DFT results

Task: estimate the transition-state theory on optB88-vdW//r²SCAN+rVV10 result for the reaction O-H* + Hf(NEtMe)4 → O-Hf(NEtMe)3* + HNEtMe (Hf(NEtMe)4 = tetrakis(ethylmethylamido)hafnium) at a full inhibitor layer of ethanol (bound by EtOH + OH* → C2H5O* + H2O; 5.9 per nm²), less one molecule per cell, on amorphous HfO2 with 6.7 OH per nm² (1.19 nm² cell, gas at 10 Pa) (remark: not checked against measurements; crowded by its periodic images; one patch of a glass that a learned potential made; with estimated vibrations).
Answer: log10 of the site-normalised net rate (s⁻¹) at 150 °C, parallel reactions not considered -20.7, log10 of the site-normalised net rate (s⁻¹) at 250 °C, parallel reactions not considered -18.1 and log10 of the site-normalised net rate (s⁻¹) at 350 °C, parallel reactions not considered -16.3